Calculated properties

iridium monosilicide (space group P4/nmm) was studied in r2SCAN (remark: doubtful), where its ⟨vF⟩ equals 4.904 10⁵ m/s.
In₂B₂AsSb₃ (space group Pmm2) was studied in HSE06, where its density of electronic states g(E) within roughly 0.2 eV on either side of the Fermi level equals 0.056 states/eV per atom.
Within r2SCAN, In3P2As (space group Pmn21) is found to have a lowest zone-center optical phonon frequency (negative if imaginary) of 45.47 1/cm, a mean phonon thermal conductivity κph at a temperature of 300 K of 30.19 W m-1 K-1 and an average κL at 300 K (isotopically pure) of 30.28 W m-1 K-1.
BaYAgSSe₂ (space group Cmcm) was studied in r2SCAN, where its length of lattice vector a equals 4.241 angstrom, its cell length b equals 14.06 angstrom, its c equals 10.50 angstrom, its density ρ equals 5.562 g/cm³ and its average nearest-neighbor distance ⟨dNN⟩ equals 2.719 angstrom.
CaF2-type nickel disilicide (-1% biaxial strain in the (001) plane) was studied in WC, where its density of electronic states g(E) within roughly 0.2 eV on either side of the Fermi level equals 0.295 states/eV per atom and its ⟨vF⟩ equals 6.510 10⁵ m/s.
Cd₄Zn₂SeS₃Te₂ (space group C2) (-1.5% biaxial strain in the (001) plane) was studied in Stillinger-Weber (force field) (remark: without LO-TO splitting), where its highest-frequency Γ mode without LO–TO splitting equals 416 1/cm.
Within rVV10, HfZrTiSe₆ (space group P3m1) is found to have a computed VBM–CBM gap of 0.0 eV.
LiNbO3-type ZnTiO3 (space group R3c) (+3% biaxial strain in the (0001) plane) was studied in r2SCAN, where its ε⊥ (normal to the (0001) plane) equals -2.503 %.
BaLaRu₂Ge₂ (space group P4mm) was studied in r²SCAN+SOC, where its average volume per atom equals 25 A^3/atom.
Within r2SCAN, BaMgAg₂In₂ (space group P3̄m1) is found to have a room-temperature resistivity of 22 μΩ cm.
Within PBEsol, CaAg₅ (space group F4̄3m) is found to have a Γ-point frequency of the computational cell's topmost phonon branch of 251.8 1/cm, a νH of 0.360, an isotropic aggregate VP of 3.797 km/s, an aggregate shear-wave velocity VS of 1.776 km/s and a Debye temperature ΘD from the average sound velocity of 222.3 K.
Within PBEsol, La₂YAlN (space group P4/mmm) is found to have an average volume per atom of 24 A^3/atom.